r2SCAN+D3(BJ) gives Mg3HgS3Se [R3m, #160] a calculated energy band gap of 1.58 eV. HSE06 predicts that Ni2PdSn [I4/mmm] (on the lattice of Ni2AuSn) has a calculated energy band gap of 0.00 eV. evGW@r2SCAN gives SnCsH [Ama2, #40] a calculated energy band gap of 1.72 eV. LDA predicts that Rh3Cu6InSn2 [C2/m] has a calculated energy band gap of 0.00 eV. HISS predicts that Sn2PtLaSi [I4mm, #107] has a calculated energy band gap of 0.00 eV. SCAN0 gives Sc2InAl3N6 [P-3m1] (-0.8% biaxial strain in the (0001) plane) a calculated energy band gap of 3.38 eV. MS2 predicts that ReNbSeTe3 [P3m1, #156] has a calculated energy band gap of 0.00 eV. HSE06 gives TaAgCl6 [R-3, #148] (external pressure of 1.5 GPa) a calculated energy band gap of 3.18 eV. evGW0@r2SCAN predicts that CdMg4O5 [I-4m2] has a calculated energy band gap of 3.93 eV. SOGGA predicts that Ni3CoFe6 [Amm2, #38] has a calculated energy band gap of 0.00 eV. HSE06 gives Pd2B [Pnnm, #58] (+2% uniaxial deformation along [001], cell otherwise fixed) a calculated energy band gap of 0.00 eV. PBE0 predicts that BeK2Rb2As2 [R-3m, #166] has a calculated energy band gap of 2.00 eV. HSE06 gives Pt10TaHf [C2/m, #12] (ε_biax = -2% in the (001) plane) a calculated energy band gap of 0.00 eV. r²SCAN gives SnPbSc2O6 [R3, #146] (ε_biax = +2% in the (0001) plane) a calculated energy band gap of 2.66 eV. HSE06 gives BaCF [C2/m] a calculated energy band gap of 4.60 eV. HISS gives NbSTe [P3m1, #156] a calculated energy band gap of 0.00 eV. LDA predicts that Ba4P2ClBr [P2/m, #10] has a calculated energy band gap of 1.08 eV. DSH gives Li10N3Br [P-6m2, #187] (ε_biax = -1% in the (0001) plane) a calculated energy band gap of 3.20 eV. HSE12 predicts that Ga2STe2 [Imm2, #44] (external pressure of 4 GPa) has a calculated energy band gap of 2.14 eV. BEEF-vdW predicts that Ti2HfGeC4 [P3m1, #156] (using the HfTi2SiC4 cell parameters) has a calculated energy band gap of 0.77 eV. HISS predicts that SnCuNb4 [I422, #97] has a calculated energy band gap of 0.00 eV. HISS predicts that GaAlPdRu [Pmmm, #47] has a calculated energy band gap of 0.00 eV. r2SCAN+SOC predicts that SrAu2AgAl2 [C2/m] has a calculated energy band gap of 0.00 eV. HSE06 predicts that MgSrF2 [R-3m] has a calculated energy band gap of 0.00 eV.